Calculated properties

r²SCAN run on atom of tungsten replacing nickel at the coincidence interface joining the (110) face of NiAl to the (0001) face of ruthenium, one solute atom per 0.93 nm², matched at 8:15 surface cells, rotated by 30°, Ru strained by -0.2% and -2.2% (remark: not checked against measurements; an idealized interface, with no sites tried inside the Ru; the conductor would break within itself first) finished: substitutional-solute segregation energy to the NiAl fracture surface from bulk NiAl (negative for favorable segregation) = -0.10 eV
r²SCAN run on substitutional Ti_Al at the coincidence boundary between NiAl (110) and bcc Ta (110), one solute atom per 0.70 nm², matched at 2:3 surface cells, rotated by 0°, Ta strained by 0.1% and 0.1% (remark: not checked against measurements; an idealized interface, with no sites tried inside the Ta; the conductor would break within itself first) finished: substitutional-solute segregation energy to the NiAl fracture surface from bulk NiAl (negative for favorable segregation) = -0.19 eV